Calculated properties

| crystal | symmetry | theory | E_f [eV atom⁻¹] |
|---|---|---|---|
| ZrAuAl | P-6m2, No. 187 | r²SCAN+SOC | -0.73 |